hydroxylated anatase TiO2(001), with 4.7 terminal OH per nm², surface Ti atom (bonded to 6 O; 1.4 Å below the adsorbate-free surface's top heavy atom) beside intact adsorbed HfI4, coverage 0.78 per nm²; r²SCAN ΔSCF on r²SCAN+rVV10 geometries (remark: its lab check passed, but had no case like this; the real surface's full reconstruction is left out; its calibration, in a metal, may not carry over; less sure, as electrons probably drifted into a level that the hole pulls down; less sure for a transition metal in a compound); BE(Ti 2p3/2) relative to E_vac of the surface prior to adsorption (single-line experimental calibration): 462.94 eV